Simulation summary

When DyCo2B2 [I4/mmm] is calculated with r2SCAN meta-GGA, the V_zz(Co) is 1.34 ×10²¹ V/m², the EFG asymmetry (Co) is 0.00, the unsigned quadrupole coupling constant (QCC) of Co is 13.6 MHz, the maximum cobalt nuclear quadrupole resonance (NQR) frequency is 2.91 MHz, the V_zz(B) is 0.99 ×10²¹ V/m² and the EFG asymmetry (B) is 0.00.